melilite-type Be2La2GeO7 / r2SCAN meta-GGA / maximum directional lattice thermal conductivity at room temperature from the Boltzmann transport equation with r2SCAN 7.18 W/(m K) / phonon MFP at 50% of cumulative κL at room temperature from the Boltzmann transport equation with r2SCAN 86.3 nm / directionally averaged lattice thermal conductivity κl at room temperature for a monoisotopic composition (Peierls–Boltzmann equation, r2SCAN) 6.89 W/(m K) / τ_4ph⁻¹/τ_tot⁻¹ for heat-carrying modes (r2SCAN-BTE, T = 300 K) 4 %